We ran GGA-PBEsol on neutral antisite Zn on the Te sublattice (Zn_Te) (site 1 of 2) in BeZnTe2 in Pmc2_1 (32-atom supercell) and found that its total spin moment per cell is 2 Bohr magnetons.

When B10N8AsP in C222 is calculated with PET-OMat-S (machine-learned potential), the V/N is 7.0 Å³/atom.

We ran vdW-DF3-opt2 on an In2AlSb3(010) slab in Imm2 (thickness t = 13.5 Å) and found that its electron affinity (EA) is 4.08 eV.

When a substitutional B impurity at the C site (B_C) in MgHf2C in R3m (sublattice concentration 1/7) is calculated with DFT-LDA, the density of states within about 0.4 eV of the Fermi energy is 0.669 states/eV per atom.

We ran GGA-PBEsol on an In2GeTe6(100) slab in C2/c (thickness t = 12.4 Å) and found that its γ_surf is 0.38 J/m2.

When Ir5Rh4 in Immm is calculated with rev-vdW-DF2, the density of states within about 0.2 eV of the Fermi energy is 1.053 states/eV per atom.

We ran r²SCAN on Pd2Sn4Sb in R-3m and found that its density of states within about 0.4 eV of the Fermi energy is 0.452 states/eV per atom.

When a substitutional Ta impurity at the Po site (Ta_Po) in Cs2PoI6 in Fm-3m (sublattice concentration 1/4) is calculated with DD-r2SCANH (remark: doubtful: the k-points may have missed a band edge, or a crossing of bands), the computed width of the largest electronic gap close to EF is 2.189 eV and the computed electronic gap between occupied and empty levels is 2.189 eV.

When a neutral Se-on-Te antisite (site 2 of 3) in Zn6S2SeTe3 in Cm (36-atom cell, from the pure elements) is calculated with MACE-MPA-0 (machine-learned potential), the energy of formation is -0.46 eV.

When a neutral Au vacancy (next to 10 Au) in BaAu11Zn in P-1 (26-atom cell) is calculated with GGA-PBEsol, the density of states within about 0.4 eV of the Fermi energy is 0.279 states/eV per atom.

We ran HSE on a neutral vacancy on the Ga sublattice (V_Ga) (4-fold site) in CaAg2Ga2 in P4/nmm (30-atom supercell) and found that its density of states within about 0.4 eV of the Fermi energy is 0.394 states/eV per atom.

We ran HSE on a Rb2Pd3S4(010) slab in Fddd (thickness t = 5.4 Å) and found that its computed smallest direct gap is 0.689 eV.

We ran PBEsol+D3(BJ) on Ga substituting for Al in Ag2Zn3Al2 in C2/m (1 in 8) (remark: doubtful: it includes the strain energy of another functional's geometry) and found that its substitution energy E_sub is 0.00 eV.

When Ti2IrGe2 in C2/m is calculated with PET-OMat-S (machine-learned potential), the formation energy per atom is -0.59 eV/atom.

When an IrSn4(100) slab in P4/nbm (thickness t = 6.3 Å) is calculated with DFT-LDA (remark: doubtful: it includes the strain energy of another functional's geometry), the γ_surf is 0.75 J/m2.

We ran HSE on a BaSrCdAs2(010) slab in Cmc2_1 (thickness t = 8.7 Å) and found that its computed band gap Eg is 1.20 eV.

We ran r²SCAN on a HfZr2N(11-20) slab in R-3m (thickness t = 9.6 Å) and found that its work function Φ is 3.08 eV.

We ran HSE12 on beta2-Na2UF6 (remark: doubtful) and found that its computed width of the largest electronic gap close to EF is 4.400 eV.

We ran r²SCAN on ordered AlP0.4As0.6 in C2 and found that its computed width of the largest electronic gap close to EF is 1.820 eV and its computed electronic gap between occupied and empty levels is 1.820 eV.

When the (11-20) surface of Y2CN2O2 in P-3m1 (9.2 Å film) is calculated with HSE, the IP is 5.26 eV.

When a FrNa2AsS4(100) slab in I-42m (thickness t = 14.4 Å) is calculated with r²SCAN, the electron affinity (EA) is 3.46 eV.

When a RbScGeBr6(11-20) slab in P312 (thickness t = 10.5 Å) is calculated with r²SCAN (remark: doubtful: it includes the strain energy of another functional's geometry), the γ_surf is 0.16 J/m2.

When an Ag2CdSiTe4(100) slab in I-42m (thickness t = 9.4 Å) is calculated with GGA-PBEsol, the electron affinity (EA) is 4.67 eV.

We ran MS-PBEl on a substitutional Ta impurity at the vanadium site (Ta_V) in Hf2VN3 in P-3m1 (sublattice concentration 1/4) (remark: doubtful) and found that its density of states within about 0.4 eV of the Fermi energy is 0.430 states/eV per atom.